* C diffusion along the Σ7 (321)[-111] symmetric tilt grain boundary in fcc Ir: RPBE (remark: the same calculation in r2SCAN missed its lab check) segregation energy from its most stable site in bulk Ir (negative if bound) -1.28 eV
* unsupported (100) nanosheet comprising 8 cationic layers of t-Hf0.5Zr0.5O2 (P42/nmc), Miller indices referred to a 3.6 × 3.6 × 5.2 Å cell, alternating Hf and Zr planes, 1 O each replaced by 2 Cl per surface per 37 Å² cell: r²SCAN+rVV10 (remark: not checked against measurements) mean cation Bader charge in cation layer 1 (counted from the surface, mean of both faces) 2.60 e, mean cation Bader charge in cation layer 2 (counted from the surface, mean of both faces) 2.66 e, mean cation Bader charge in cation layer 3 (counted from the surface, mean of both faces) 2.68 e, mean cation Bader charge in cation layer 4 (counted from the surface, mean of both faces) 2.68 e
* non-crystalline In-Ga oxide of metal composition In:Ga = 1:2, O atom (bonded to 1 In and 2 Ga; 3.01 Å from the defect) at an O vacancy holding two H (charge +2; as one H on metal and a hydroxyl; the missing O was bonded to 2 In and 1 Ga; nearest metals Ga at 1.9 Å, In at 2.7 Å, Ga at 3.0 Å, Ga at 3.2 Å and In at 3.4 Å): HSE06 on r²SCAN geometries (remark: such values missed their lab check; a learned potential made the glass) quadrupole coupling C_Q of ¹⁷O 5.15 MHz
* monoclinic hafnium dioxide, bismuth-for-hafnium substitution (Bi(Hf)), charge 0, spin 1/2, about C1 symmetry, nucleus: O with 2 Hf at 2.06 to 2.07 Å and 1 Bi at 2.19 Å, 2.19 Å from the atom with the most spin: HSE06 (remark: this charge is never the stable one; the sign means little, as η is near 1) quadrupole coupling eQVzz/h of ¹⁷O -2.35 MHz, field-gradient asymmetry η 0.92
* non-crystalline Ga-Zn oxide of metal composition Ga:Zn = 2:1, O atom (bonded to 3 Ga at 1.84 to 1.95 Å) (the lower in coupling of 2 such), non-defective cell, melt-quench realization 4: r²SCAN with semicore states (remark: such values missed their lab check; a learned potential made the glass) quadrupole coupling C_Q of ¹⁷O 5.60 MHz
* C replacing O, plus added H, near the interface of an amorphous Al2O3 layer on amorphous In3GaZn2O8, d_int = 0.3 Å (in a-Al2O3, from interface #1): HISS (remark: one site in one model; the glass itself may hold the carrier; the passivant doesn't stay bonded at the defect; includes a wider rearrangement of the stack; an unsure charge correction; the same calculation in HSE06 missed its lab check) transition level above valence band of amorphous In3GaZn2O8 (+7/+5) 2.81 eV
* SnS2 under SnSSe (Se-Sn-S from the bottom), AbC CaB-stacked bilayer, atomic planes listed from the bottom, A/B/C for anions, layers strained to share one in-plane unit cell: rev-vdW-DF2 (remark: not checked against measurements) electrostatic potential step (vacuum above minus below) -338.5 mV
* zircon-type hafnium orthosilicate, manganese-for-hafnium substitution (Mn(Hf)), spin-polarized, total moment 4 μB at charge state -1 and 5 μB at charge state -2: HISS (remark: such values missed their lab check) relaxation energy (charge -1, from the geometry of charge -2) 1.35 eV, Huang Rhys factor (charge -1, from the geometry of charge -2) 33, effective phonon energy (charge -1, along the -1/-2 configuration coordinate) 35 meV, relaxation energy (charge -2, from the geometry of charge -1) 1.55 eV, Huang Rhys factor (charge -2, from the geometry of charge -1) 41, effective phonon energy (charge -2, along the -1/-2 configuration coordinate) 33 meV
* Sc in place of one Ni atom 5.0 Å below the Ni/Si-terminated NiSi(010) surface, axes b < a < c: rev-vdW-DF2 (remark: this method missed its lab check on pure metals) substitution energy (Sc taken from solid Sc, Ni returned to ferromagnetic solid Ni) 1.90 eV
* amorphous In-Ga oxide (In:Ga = 2:1), In atom (bonded to 5 O at 2.07 to 2.25 Å), defect-free, quenched sample 6: r²SCAN with semicore states (remark: such values missed their lab check, which had only other elements; a learned potential made the glass; the sign means little, as η is near 1) quadrupole coupling C_Q of ¹¹⁵In -185 MHz
* wurtzite GaN with Ca on 4.17% of the cation sites and Ge on 4.17% of the cation sites, stress-free, one quasi-random Ga44Ca2Ge2N48 cell: r2SCAN (remark: not checked against measurements) electromechanical coupling kt² 1.6 %
* monoclinic gallia, complex formed by a zirconium-for-gallium substitution and a lithium-for-gallium substitution (Zr(Ga)–Li(Ga)), charge 0, spin 1/2, on the Ga site with 4 O at a mean 1.84 Å and the Ga site with 6 O at a mean 2.00 Å, about C1 symmetry, nucleus: Ga with 4 O at 1.83 to 1.86 Å, 3.29 Å from the atom with the most spin: DD-PBE0 on HSE06 geometries (remark: the isotropic part lacks core polarization) isotropic ⁶⁹Ga hyperfine coupling a -16.2 MHz, axial ⁶⁹Ga hyperfine coupling b (A∥ = a + 2b) 0.48 MHz